Computed values

At the DFT-HSE06 level, MoTeO₆ (R3̄) shows a calculated min. direct gap of 3.39 eV.
According to DFT-HSE06, LiSiBO₄ (I4̄) has a calculated min. direct gap of 9.04 eV.
According to DFT-HSE06, AgBiO₂ (C2/c) has a calculated min. direct gap of 2.01 eV.
At the r²SCAN0 level, CsRbCa2F6 (Fm-3m) shows a calculated min. direct gap of 10.25 eV, a D_calc of 3.83 g/cc and a decomposition energy ΔEd (compound minus competing phases) of 3 meV atom⁻¹.
According to r²SCAN+rVV10, Co₂PtS₃ (P4̄m2) has a calculated min. direct gap of 0.69 eV.
According to r²SCAN+rVV10, K₃Zn₂F₇ (I4/mmm) has a calculated min. direct gap of 6.32 eV.
According to DFT-HSE06, Na₄SrSI₄ (P4₂/m) has a calculated min. direct gap of 4.35 eV.
At the DFT-HSE06 level, MgVO2(OH)2 (P21/c) shows a calculated min. direct gap of 2.64 eV.